{"formula": "hydroxylated (101) surface of α-cristobalite SiO2, 4.9 OH nm⁻², all single silanols", "case": "reaction O-SiMe3* + NH3 → O-H* + SiMe3(NH2) (inhibitor's displacement; following O-H* + SiMe3(NMe2) → O-SiMe3* + HNMe2; the grafted Si is bonded to one O of the surface), 1.63 nm² cell", "xc": "transition-state theory on rev-vdW-DF2//r2SCAN+rVV10", "remark": "not checked against measurements; a higher saddle may lie on the way", "log10 of the rate of crossing the barrier in s⁻¹ (from the gas at 1 Torr, per free site, 100 °C)": -13.4, "log10 of the rate of crossing the barrier in s⁻¹ (from the gas at 1 Torr, per free site, 200 °C)": -10.3, "log10 of the rate of crossing the barrier in s⁻¹ (from the gas at 1 Torr, per free site, 300 °C)": -8.2, "log10 of the rate of crossing the barrier in s⁻¹ (from the gas at 1 Torr, per free site, 400 °C)": -6.8, "log10 of the rate constant of crossing the barrier in s⁻¹ (from the adsorbed state, 100 °C)": -11.2, "log10 of the rate constant of crossing the barrier in s⁻¹ (from the adsorbed state, 200 °C)": -6.4}
{"formula": "Si(100)(2×1) with two Br atoms per dimer (one on each Si)", "case": "etch step (*Si)2(*SiBr)SiBr + HCl(g) → (*Si)2SiBrCl + *SiHBr (HCl breaking the Si-Si dimer bond), 1.18 nm² cell", "xc": "transition-state theory on rev-vdW-DF2//r2SCAN+rVV10", "remark": "r2SCAN+rVV10 missed its lab check on barriers", "log10 of the rate of crossing the barrier in s⁻¹ (from the gas at 1 Torr, per free site, 25 °C)": -26.0, "log10 of the rate of crossing the barrier in s⁻¹ (from the gas at 1 Torr, per free site, 250 °C)": -13.7, "log10 of the rate of crossing the barrier in s⁻¹ (from the gas at 1 Torr, per free site, 600 °C)": -7.1, "log10 of the rate constant of crossing the barrier in s⁻¹ (from the adsorbed state, 25 °C)": -20.8, "log10 of the rate constant of crossing the barrier in s⁻¹ (from the adsorbed state, 250 °C)": -7.5}